Computed values

Formula; Space group; System; Functional; Remark; Result
non-crystalline In-Ga oxide of metal composition In:Ga = 2:1; -; O atom (bonded to 2 In and 1 Ga at 1.81 to 2.14 Å), defect-free, melt-quenched sample 2; LAK on r2SCAN geometries; "such values missed their lab check; a learned potential made the glass"; ¹⁷O QCC (C_Q) 5.49 MHz
the reaction N2H4* → 2 NH2* on Mo(110) precovered with 6.2 Br per nm²; -; 1.12 nm² cell; optB88-vdW//rev-vdW-DF2; the same calculation in rev-vdW-DF2 missed its lab check on clean surfaces' barriers; "activation energy from the adsorbed reactant 0.50 eV; reverse activation barrier from the separately adsorbed products 3.10 eV; transition-state destabilization relative to the clean surface, both energies referenced to the gas (positive = less stable) 0.43 eV"
ZnO; -; As-for-Zn substitution (As(Zn)), charge +3, atom: O with 1 As at 1.72 Å and 3 Zn at 2.21 to 2.24 Å, 1.7 Å from the defect; PBEsol ΔSCF on r2SCAN geometries; such values missed their lab check; O 1s BE shift vs. pristine crystal 2.80 eV
MoCl4(g) + 8 SiH3Cl(g) → MoSi2(s) + 6 SiCl2(g) + 12 H2(g); -; -; CCSD(T) with measured sublimation enthalpies and rev-vdW-DF2's formation energy of the solid; -; change in enthalpy on reaction, ΔH, at 298 K 3.21 eV
gas-phase ion-pair formation e⁻ + Zn(NEt2) → Zn⁺ + NEt2⁻ + e⁻; -; -; r2SCAN-D4//ωB97X-D3(BJ); not checked against measurements; thermodynamic threshold (T = 0 K) 9.34 eV
aqueous conversion of [Cu(CN)2(H2O)2]⁻ (roughly seesaw, singlet, ligand bound by 2 C) to [Cu(CN)2]⁻ (linear, singlet, ligand bound by 2 C); -; "balanced by liquid water; ligand, in any protonation state: cyanide"; r2SCAN-D4/SMD//B3LYP-D4 with no outer waters; not checked against measurements; ΔG° at 25 °C -7.0 kJ/mol
amorphous Al2O3 with 7.2 OH per 100 Å² of surface; -; "reaction O-H* + MoO2Cl2 → O-MoO2Cl* + HCl at a full inhibitor layer of benzotriazole (bound by benzotriazole + OH* → C6H4N3* + H2O; 3.6 per nm²), surface cell area 1.11 nm²"; HSE06-D3(BJ)//r2SCAN+rVV10; "not checked against measurements; one patch of a glass that a learned potential made; the slab has a lower form"; "transition-state energy relative to the separated reactants 1.04 eV; ΔE‡ (from the adsorbed state) 1.64 eV; ΔE_rxn (separated reactants → adsorbed products) 0.50 eV; reaction energy including product desorption, relative to the separated reactants 0.97 eV"
Ge; -; substitutional O atom (O(Ge)), q = -1, S = 1/2, O displaced into an interstitial-vacancy-like configuration, defect density 1e20 cm⁻³, without electron-phonon scattering; PBEsol (partly with r2SCAN force constants) + T-matrix and Boltzmann transport; "the same calculation in r2SCAN missed its lab check on dopants that give free carriers; leaves out scattering by the defect's spin or reorientation; from a small supercell, whose images affect the defect strongly; the host's gap nearly or wholly closes in this functional; rough, as an atom is too loosely held to be harmonic; the force constants are rough; sensitive to a small gap between the defect's levels"; "average rate of phonon scattering by defects at 0.5 THz from bond-stiffness changes alone 0.84 ns⁻¹; average rate of phonon scattering by defects at 1 THz from bond-stiffness changes alone 31 ns⁻¹; average rate of phonon scattering by defects at 1.5 THz from bond-stiffness changes alone 150 ns⁻¹; average rate of phonon scattering by defects at 2 THz from bond-stiffness changes alone 100 ns⁻¹; average rate of phonon scattering by defects at 3 THz from bond-stiffness changes alone 92 ns⁻¹; average rate of phonon scattering by defects at 4 THz from bond-stiffness changes alone 60 ns⁻¹"
gas-phase dissociation SiH2(SMe) → SiH2 + SMe; -; -; ωB97M-V//ωB97X-D3(BJ); not checked against measurements; dissociation energy at 0 K 2.60 eV
[SnCl3(OH)3]²⁻ dianion in the aqueous phase; -; octahedrally coordinated, singlet spin state; ωB97M-V/SMD//B3LYP-D4 with no outer waters; -; "lowest Sn–Cl Wiberg bond index 0.51; largest WBI among the Sn–Cl bonds 0.54; smallest WBI between Sn and coordinated OH⁻ 0.53; highest WBI among the Sn–OH bonds 0.56"
clean W(110); -; ordered monolayer of the thiol C6H6S (R-SH → RS* + ½ H2, R = phenyl), 4.04 × 10¹⁴ molecules/cm², 2 per cell; rev-vdW-DF2; this kind of calculation missed its lab check; molecular layer thickness, taken as the vertical distance from the uncoated surface's top atom to the layer's top atom, H not counted 6.1 Å
gas-phase reaction InMe(NH2)2 → InMe(NH2) + NH2; -; -; ωB97M(2)//PBE0-D3(BJ); not checked against measurements; bond strength as the dissociation enthalpy at T = 298 K 315.0 kJ/mol
atomic H adlayer on Si-terminated TiSi(210) (b < c < a); -; supercell area of 0.97 nm²; RPBE//rev-vdW-DF2; not checked against measurements; "mean formation energy per adsorbate at 14.4 per nm², against H2(g) 0.04 eV; mean formation energy per adsorbate at 16.4 per nm², against H2(g) 0.05 eV; mean formation energy per adsorbate at 20.5 per nm², against H2(g) 0.07 eV; mean formation energy per adsorbate at 23.6 per nm², against H2(g) 0.09 eV"
BaTiO3 in its perovskite form; -; biaxially strained (001) film, ε = -3%, space group P4mm, pseudo-cubic frame with a ≤ b; r2SCAN+rVV10; not checked against measurements; "average polar displacement of Ti along a 0.000 Å; mean Ti polar displacement along the b axis 0.000 Å; average c-axis polar displacement of titanium atoms 0.232 Å"
GaCl2(H2O)-AsH2 + H2O2 reaction in water (Ga–As bond oxidation, cluster model of GaAs); -; 3 addl. explicit H2O, 1 M etchant, alt. path (not lowest found), stepwise oxidation; LC-ωPBE-D3(BJ)/SMD//B3LYP-D4; "this method missed its lab check; the metal has fewer neighbors than in many solids, so may react far more easily than its film; the metal may hold too few waters; ωB97M-V's barriers on metals are below measured ones"; activation free energy at 25 °C (largest rise from the reactants or any earlier minimum) 122.8 kJ/mol
amorphous multicomponent oxide with In, Ga and Zn cations in a mole ratio of 1:2:1; -; O atom (neighbours In at 2.07 Å (which has 6 O), In at 2.09 Å (6 O), In at 2.12 Å (5 O)), defect-free, melt-quenched sample 1, broadened by 1 eV, energy scale aligned to the experimental peak of ZnO; LAK with a full core hole on r2SCAN geometries; "such values missed their lab check; a learned potential made the glass"; "photon energy at which the O K-edge absorption cross section first reaches 0.25 Mb 531.56 eV; intensity-weighted mean energy of the O K-edge absorption (528–548 eV) 538.28 eV; E_peak (O K-edge XAS, peak 1 of 3) 533.8 eV; photon energy of O K-edge absorption peak 2 of 3 536.7 eV; energy position of peak 3 of 3 in the O K-edge absorption spectrum 547.0 eV"
neutral Si–N hydrolysis of Si(OH)3-NH2 (Si3N4 cluster model) in water; -; pure water, 2 explicit water molecules added, via the associative pathway; ωB97M-V/SMD//B3LYP-D4; this method missed its lab check; "Gibbs free energy of association of the separated reactants into the reactant complex at 25 °C 10.0 kJ/mol; G(TS1) − ΣG(isolated reactants) at 25 °C (Si–O bond formation and 2 H transfers) 60.3 kJ/mol; Gibbs energy of the addition intermediate at 25 °C measured from the isolated reactants -7.1 kJ/mol; ΔG of TS2 vs. separated reactants (Si–N cleavage, 25 °C) 4.2 kJ/mol; ΔG(separated reactants → product complex) at 25 °C -35.1 kJ/mol"
wurtzite InN; P63mc; Si on N's site, with the pure elements as reservoirs; r2SCAN with HSE06 band edges; "an unsure finite-size correction; not checked against measurements"; "E_form (EF at midgap) 0.50 eV; thermodynamically stable charge state at EF = E_VBM + Eg/2 4 e"
the reaction Ir(hfac)(CO)2* + O* → Ir(hfac)(CO)* + CO2* on Ir(111); -; hfac: hexafluoroacetylacetonate; harmonic transition-state theory on optB88-vdW//rev-vdW-DF2; the same calculation in rev-vdW-DF2 missed its lab check on barriers; "log₁₀(k1/s⁻¹), forward step, per site with θ = 1 for each adsorbed reactant, T = 200 °C -3.3; log₁₀(k1/s⁻¹), forward step, per site with θ = 1 for each adsorbed reactant, T = 300 °C -0.4; log₁₀(k1/s⁻¹), forward step, per site with θ = 1 for each adsorbed reactant, T = 400 °C 1.6; common logarithm of the rate constant of the back reaction in s⁻¹ per site, at 300 °C and unit coverages 2.0"
gas-phase reaction InMe2Cl → InMe2 + Cl; -; -; a collision-limit estimate on r2SCAN-D4//PBE0-D3(BJ); not checked against measurements; "log10(k∞,max/s⁻¹) at 200 °C -29.3; log10(k∞,max/s⁻¹) at 300 °C -21.2; log10(k∞,max/s⁻¹) at 400 °C -15.5"
monoclinic HfO2; P21/c; interstitial Fe, charge -1, spin 1/2, about C1 symmetry, nucleus: Hf with 7 O at 2.04 to 2.25 Å, 4.43 Å from the atom with the most spin; PBEsol on HSE06 geometries; -; atomic spin population (Voronoi partitioning) 0.008 electrons
Cu(100) with 1.0 Cl per nm² on its terrace; -; etch step *CuCl + *Cl → CuCl2(g) (the Cu is an adatom, and takes Cl from the terrace), 1.01 nm² cell; RPBE//r2SCAN+rVV10; "not checked against measurements; a higher saddle may lie on the way; the open-shell product is less sure"; overall activation barrier including product desorption (maximum energy increase from any state to a subsequent one) 2.21 eV
amorphous In-Zn oxide (In:Zn = 1:3); -; "O atom (neighbours Zn at 1.97 Å (which has 3 O), In at 2.10 Å (5 O), In at 2.21 Å (6 O), Zn at 2.23 Å (4 O); 2.64 Å from the defect) at an O vacancy holding one H (charge +1; as H on metal; the missing O was bonded to 4 Zn; nearest metals Zn at 1.7 Å, Zn at 2.0 Å, Zn at 2.4 Å, Zn at 2.6 Å and Zn at 3.4 Å)"; HSE06 on r2SCAN geometries; "such values missed their lab check; a learned potential made the glass; includes a lasting rearrangement of the glass"; "¹⁷O QCC (C_Q) 4.43 MHz; electric field gradient asymmetry parameter 0.78"
C; Fd-3m; Frank partial of vacancy type, Burgers vector 1/3⟨111⟩, line along ⟨110⟩, fault plane (111), core structure: 5/7 ring, with every atom fourfold, dipole array with cores 11 Å apart; dielectric-dependent r2SCAN hybrid on r2SCAN geometries; "the same calculation in r2SCAN missed its lab check; the structures' cores lie at unlike spacings"; core energy relative to the lowest-energy core structure in r2SCAN 0.263 eV/Å
an isolated pair of neutral Y and Os atoms; -; lowest electronic state found, head-on collision, by centre-of-mass energy; scalar-relativistic MP2; not checked against measurements; "distance of closest approach at 300 eV 0.942 Å; distance of closest approach at 1000 eV 0.707 Å"
amorphous InGaZnO4; -; "Ga atom (bonded to 4 O; 2.60 Å from the defect) at an O vacancy (charge 0; the missing O was bonded to 1 In, 1 Ga and 1 Zn; nearest metals Zn at 1.6 Å, Ga at 1.9 Å, In at 1.9 Å, Ga at 2.6 Å and Ga at 3.0 Å)"; r2SCAN; "not checked against measurements; a learned potential made the glass; with the core hole its sign may differ"; "initial-state gallium 1s core-electron binding energy minus its mean value in the film without defects -0.26 eV; initial-state Ga 1s core-level binding energy shift relative to the same atom in the defect-free structure -0.21 eV"
gaseous MnO3; -; name: manganese trioxide; ωB97M-V//ωB97X-D3(BJ); "not checked against measurements; the double hybrid and the other functionals disagree; spin-contaminated"; vertical electron detachment energy of the anion 3.88 eV
gaseous Co(CO)(NO)(N2)⁺; -; doublet, cation of: carbonyl(dinitrogen)(nitrosyl)cobalt; ωB97X-D3(BJ); -; "distance between Co and C 1.958 Å; shortest distance from the central cobalt atom to a ligand nitrogen atom 1.787 Å; largest Co–N separation between centre and ligand 2.045 Å; smallest angle subtended at cobalt by its carbon and nitrogen neighbours 101 °; largest C–Co–N bond angle 127 °; ∠N–Co–N 132 °"
the gas-phase dissociative electron attachment e⁻ + SiH2FI → SiH2I⁻ + F; -; -; ωB97M-V//ωB97X-D3(BJ); not checked against measurements; thermodynamic threshold (T = 0 K) 4.17 eV
amorphous Si3N4 with 4.3 F and 4.3 NH per nm²; -; butanethiol adsorbed, 1.16 nm² cell; r2SCAN+rVV10; "one patch of a glass that a learned potential made; the slab has a lower form"; "change in the surface-normal dipole moment per cell on adsorption, positive if its positive end is on the vacuum side 0.18 e Å; zero-point energy (ZPE) contribution to the adsorption energy 0.03 eV; ΔS_ads (harmonic, 250 °C, 1 bar) -164 J/(mol K)"
C + Ba system (two neutral atoms in free space); -; head-on approach along the lowest potential curve found, at the stated c.m. energy; scalar-relativistic CCSD(T); not checked against measurements; "distance of closest approach at 1000 eV 0.4406 Å; distance of closest approach at 3000 eV 0.2795 Å"
the gas-phase reaction Ru(dmbd)(CO)2 + C6H5OH → RuH(OC6H5)(dmbd)(CO)2; -; "second reactant: a molecular model of a phenolic hydroxyl; surface modeled: an oxidised carbon mask, or a resist; dmbd: 2,3-dimethylbutadiene"; ωB97X-D3(BJ) (ωB97X-V for some structures); -; "S(products) − S(reactants) at 298 K and 1 bar -176.2 J/(mol K); ZPE contribution to the enthalpy of reaction -6.3 kJ/mol"